## Ni₆V₇ (R-3m, #166), Nb substituting for vanadium (6-fold site), substitution level 1/28
MACE-MPA-0 (machine-learned potential) results
energy of substitution: 0.3 eV